Formula	System	Functional	Remark	⁶⁷Zn quadrupole coupling C_Q (eQV_zz/h) [MHz]
a-In–Ga–Zn–O with cation ratio In:Ga:Zn = 2:1:3	Zn atom (bonded to 4 O; 3.95 Å from the defect) at an O vacancy holding one H (charge +1; as H on metal; the missing O was bonded to 3 In; nearest metals In at 2.1 Å, In at 2.2 Å, In at 2.6 Å, Ga at 2.7 Å and Ga at 3.2 Å)	LAK on r2SCAN geometries	such values missed their lab check; a learned potential made the glass	12.6